CsSiSe3 in P-1 | HISS+SOC (remark: without LO-TO splitting) | highest zone-center phonon: 517 cm⁻¹
HfIrCu in Cmcm, (010)-plane biaxial strain: +1.6%, cell clamped out of plane | r2SCAN meta-GGA | mean distance to the nearest neighbour: 2.649 Å | shortest distance from Ir to its first shell of neighbours: 2.648 Å | longest distance from Ir to its first shell of neighbours: 3.146 Å
Ga3AlAsSb3 in Pmm2 | DFT-LDA | volume: 26.4 Å³ per atom
Ta4CoSi in I422, +1.6% uniaxial deformation along [110] | HSE03+SOC | volume: 15.8 Å³ per atom
CaBiO2I in Cmcm | MS1 | hole mass (harmonic mean over directions): 1.497 m_e
MgHg2BeZn2S6 in Cm | DFT (PBEsol) (remark: doubtful) | mean electronic relative permittivity: 6.592 | long-wavelength refractive index (mean over directions): 2.567
CuHf2As3 in P-4m2 | r2SCAN meta-GGA | density of states within about 0.2 eV of the Fermi level: 0.335 states/eV per atom
Ga7P2Bi4Sb in R3m | r2SCAN meta-GGA | formation energy: -0.10 eV per atom
Ta8AlGaGe2 in P422, +1.2% (001) biaxial strain | r2SCAN+SOC (remark: doubtful) | energy relative to the unstrained cell: 5.808 meV/atom
Ni6SnSb in P-6m2 | r2SCAN meta-GGA | lowest optical phonon at the zone centre (negative if imaginary): 104.8 cm⁻¹
Sn6SiO8 in F-43m | MS1 (remark: doubtful: it includes the strain energy of another functional's geometry) | formation energy: -1.58 eV per atom
MgSiSe3 in R-3 | BLYP | volume: 23.0 Å³ per atom